TiI2(ads) → TiI(ads) + I(ads) on Si-terminated C54-phase TiSi2(111) / r2SCAN+rVV10//rev-vdW-DF2 (remark: the same calculation in rev-vdW-DF2 missed its lab check) / forward activation barrier from the adsorbed reactant 0.26 eV
(101)-oriented α-cristobalite SiO2 with 4.9 single surface silanol groups per square nanometer, etch step (*O)SiF3 + CF4(g) → *OCF3 + SiF4(g) (CF4 breaking the last Si-O back bond; once the site has reacted with 2 HF), cell area 1.63 nm² / RPBE//r2SCAN+rVV10 (remark: not checked against measurements) / adsorption energy of the pre-reaction complex (negative if exothermic) 0.25 eV / E(separated products) − E(separated reactants) -0.20 eV / relative energy of the adsorbed product state (separated reactants = 0) 0.37 eV / desorption energy of the gas-phase product -0.58 eV
decomposition of surface-bound CH3C(CH)CC(CH)CH3 to surface-bound CH3C(C)CC(CH)CH3 and hydrogen adatom on Ru(10-11) / optB88-vdW//rev-vdW-DF2 (remark: the same calculation in rev-vdW-DF2 missed its lab check) / forward activation barrier from the adsorbed reactant 0.67 eV
shorted metal-ferroelectric-metal structure of Pca2_1 Hf0.5Zr0.5O2(001) with Mo(110) as top and bottom electrodes, bcc Mo strained to fit an ordered-alloy film of 8 cation layers, sharp interfaces, single domain, P defined relative to cubic fluorite, top-electrode interface with 100% La substitution in the outermost cation layer and 1/2 O removed per substituent, poled away from the top electrode / RPBE on r2SCAN+rVV10 geometries (remark: the same calculation in HSE06 missed its lab check) / n-type Schottky barrier with polarisation pointing away from the interface 2.04 eV / electron injection barrier at the electrode to which the polarization points 1.27 eV / φBp at the interface where P points from the electrode into the film 2.10 eV / Φp (P pointing toward the interface) 2.88 eV
tetragonal ditungsten nitride (space group I41/amd, #141), relaxed using the r2SCAN functional / LAK + Boltzmann transport with a constant mean free path (remark: the same calculation in r2SCAN missed its lab check; the lattice has imaginary phonons at 295 K in one or more functionals) / 295 K Hall concentration (unsigned, from the mean Hall coefficient) 3.28 ×10²² cm⁻³ / Hall-effect mobility at 295 K per nm of carrier mean free path 2.12 cm²/(V s)
low-density non-crystalline InGaZnO4 (mass density 5.53 g/cm³), O atom (bonded to 1 In, 1 Ga and 2 Zn; 2.57 Å from the defect) at an O vacancy (charge 0; the missing O was bonded to 3 In and 1 Zn; nearest metals In at 1.7 Å, Zn at 2.0 Å, In at 2.5 Å, In at 2.9 Å and In at 2.9 Å) / HSE06 on r2SCAN geometries (remark: such values missed their lab check; a learned potential made the glass) / ¹⁷O C_Q -3.18 MHz
reaction Pt(CH3)2(CO)2(g) + 1/3 Si3H8(g) → PtSi(s) + 2 CO(g) + 4/3 H2(g) + 2 CH3(g) / r2SCAN+rVV10//rev-vdW-DF2 (remark: this method missed its lab check, putting depositions too far uphill) / reaction energy (electronic) 2.22 eV / ΔG at 200 °C with each gas at 1 bar -0.58 eV / ΔG at 300 °C with each gas at 1 bar -1.08 eV / ΔG at 400 °C with each gas at 1 bar -1.59 eV
the gas-phase dissociation PbO → Pb + O / PBE0-D3(BJ)//ωB97X-D3(BJ) (remark: not checked against measurements; an atom's spin-orbit lowering may be too small) / bond cleavage energy at 0 K 3.83 eV
CH3CHCH adsorbed on δ-Ni2Si(100) (b < a < c setting) with Ni termination / rev-vdW-DF2 (remark: this method missed its lab check) / formation energy w.r.t. CH4(g) + H2(g) 2.19 eV
cubic Pb3Na (space group Pm-3m, #221), relaxed using the r2SCAN functional / GGA-PBEsol / Sharvin conductance per unit area through the (001) plane 0.684 ×10¹⁵ S/m² / Sharvin conductance per unit area through the (110) plane 0.739 ×10¹⁵ S/m² / Sharvin conductance per unit area through the (111) plane 0.751 ×10¹⁵ S/m²
gas-phase FeI2(CO) fragmentation yielding FeI2 and CO / B2GP-PLYP-D3(BJ)//ωB97X-D3(BJ) (remark: not checked against measurements) / bond cleavage energy at 0 K 0.56 eV
vapor-phase HI addition to MoOF4 producing Mo(OH)F4I / transition-state theory with Eckart tunneling on CCSD(T)//ωB97X-D3(BJ) (remark: not checked against measurements; may be far slower at low pressure; its basis overbinds saddles with such heavy atoms, so the barrier is probably too low) / log10(k∞/cm³ molecule⁻¹ s⁻¹) at 100 °C -30.1 / log10(k∞/cm³ molecule⁻¹ s⁻¹) at 200 °C -26.6 / log10(k∞/cm³ molecule⁻¹ s⁻¹) at 300 °C -24.2 / log10(k∞/cm³ molecule⁻¹ s⁻¹) at 400 °C -22.5
gaseous CFCl2, name: dichlorofluoromethyl radical / r2SCAN-D4//ωB97X-D3(BJ) (remark: not checked against measurements) / vertical ionization energy 9.19 eV / EA_v 0.43 eV / anion VDE 3.11 eV
cubic gallium mononitride (space group F-43m, #216), coherent twin boundary on (111), rotation-type twin, boundary-to-boundary separation 34 Å / r²SCAN (remark: not checked against measurements) / calculated band gap of the unfaulted crystal 2.183 eV
MoC (space group P-6m2) / PBEsol on r2SCAN geometries / formation enthalpy (against diamond) -0.22 eV/atom
cubic gold dialuminide (space group Fm-3m, #225), interstitial chlorine (Cl_i) diffusion, highest saddle point for 3D diffusion, Cl coordinated by 3 Al and 2 Au, host Al displaced from lattice sites / r²SCAN / q_Bader(Cl) -0.94 e / Bader atomic volume of chlorine 19.9 Å3